Cu2TiO3 (P4/mmm), (100) surface
functional: DFT-r2SCAN
γ_surf: 0.6 J m-2

AgCu₂TaSe₄ (Pma2)
functional: DFT-r2SCAN
computed band gap: 1.8 eV

lanthanum phosphate (P2₁/c)
functional: DFT-HSE06
computed minimum direct band gap: 7.60 eV
density ρ: 5.03 g/cm^3
decomposition energy (negative if stable): -160 meV per atom
measured: band gap = 8.7 eV, density = 5.08 g/cm³ (monazite, calculated from cell)

BeSi₄Te (P3m1), (10-10) slab
functional: r2SCAN+rVV10
remark: may be polar
γ_surf: 1.2 J m-2